Simulation summary

According to PBE+D3(BJ), Mo2S3Se (P-6m2) has a volumetric mass density of 5.692 g/cm^3, an average nearest-neighbor distance of 2.432 Å, a unit cell dimension a of 3.179 Å, a cell parameter along the c axis of 24.48 Å and a mean distance d_avg of the 6 nearest atoms from the Mo site of 2.432 Å.
According to optB88-vdW, Cs2AuInBr6 (I4/mmm) has an enthalpy of formation of -1.39 eV/atom.
At the GGA-PBEsol level, Cu2SeTe (P-6m2) shows a DOS within ~0.2 eV of EF of 0.564 states/eV per atom and a ⟨vF⟩ of 6.238 10⁵ m/s.
According to DFT-LDA, GdB6 (Pm-3m) has a net spin moment of 0.96 Bohr magnetons per atom.
At the GGA-PBEsol level, Mg5Cd2O7 (C2/m) shows a unit cell dimension a of 9.830 Å, a unit-cell edge length b of 4.395 Å, a cell parameter along the c axis of 6.898 Å, a volumetric mass density of 5.161 g/cm^3, an average nearest-neighbor distance of 2.095 Å and a β (conventional cell) of 98.23 °.
At the PET-OMAD-S (machine-learned potential) level, Mg2Zn2STe3 (Cm) shows an enthalpy of formation of -0.70 eV/atom.
According to HSE06+D3(BJ), MgZnNI (R3m) (under an applied pressure of 16 GPa) has a calculated minimum direct band gap of 1.147 eV.
According to GGA-PBEsol, Zr3Zn (Pmm2) has a mean atomic volume of 20.2 Å^3/atom.
According to r²SCAN, Sr2SnNbO6 (P4/mmm) has an enthalpy of formation of -2.74 eV/atom.
According to DFT-LDA, Al3BiAsSb (P3m1) has a mean atomic volume of 27.1 Å^3/atom.
According to GGA-PBE, a 2D form of InTe has an ionisation energy of 5.42 eV.
At the GGA-PBE level, PdNiSi2 (P4mm) (under an applied pressure of 4.5 GPa) shows a DOS within ~0.2 eV of EF of 0.274 states/eV per atom and a ⟨vF⟩ of 6.449 10⁵ m/s.